Simulation summary

| Crystal | Symmetry | System | Theory | Remark | Result |
|---|---|---|---|---|---|
| GeSi11 | Cm, #8 | -2.4% equibiaxial strain in (001) | GFN1-xTB (tight binding) | - | strain energy 12.03 meV per atom; average in-plane stress (σ_xx + σ_yy)/2 (tensile > 0) -3.725 GPa |
| HgZnSeTe | R3m | -3% uniaxial strain along [0001] | PW91 | - | strain energy 5.532 meV per atom; σ (uniaxial, tension positive) -2.070 GPa |
| Hf2SSe3 | P3m1, #156 | +2% equibiaxial strain in (0001) | rev-vdW-DF2 | - | strain energy 8.747 meV per atom; average in-plane stress (σ_xx + σ_yy)/2 (tensile > 0) 2.771 GPa |
| Mo7Ti | C2/m, #12 | -2% [001] uniaxial strain | LDA | doubtful | strain energy 5.364 meV per atom |
| Os4GeSi3 | R3, #146 | +1.5% equibiaxial strain in (11-20) | GGA-PBEsol | - | strain energy 7.722 meV per atom; average in-plane stress (σ_xx + σ_yy)/2 (tensile > 0) 6.025 GPa |
| PbZrO3 (lead zirconium oxide) | Amm2, #38 | -1.5% equibiaxial strain in (100) | PET-MAD-S 1.6 (machine-learned potential) | - | strain energy 5.602 meV per atom; average in-plane stress (σ_xx + σ_yy)/2 (tensile > 0) -4.297 GPa |
| CdMg2AsP | Pmm2, #25 | under uniaxial strain of -3.6% in the [010] direction, other dimensions fixed | GGA-PBEsol | - | strain energy 10.05 meV per atom; σ (uniaxial, tension positive) -4.496 GPa |
| NiFe3Si | P2_13, #198 | +2.4% equibiaxial strain in (001) | SevenNet-l3i5 (machine-learned potential) | - | strain energy 8.997 meV per atom; average in-plane stress (σ_xx + σ_yy)/2 (tensile > 0) 5.205 GPa |